DFT results

With r2SCAN+rVV10, we obtain for the reaction P-O + HBr → P-Br + H-O of one molecule with one P-O bond in phosphosilicate glass (P/Si molar ratio 0.125, simulated as Si32P4O74) (at one 1.55 Å bond picked as typical, with the attacked P bonded to 4 O, and the leaving O to 1 P and 1 Si at an angle of 152° to the bond) (remark: this method missed its lab check on reaction energies; the glass is a bond-switching model) a reaction energy (from the free gas and the empty glass, negative if favourable) of 1.19 eV.